## Na2MnUSe4 (P2/m)
r2SCAN results
magnetization M: 0.9 μB per atom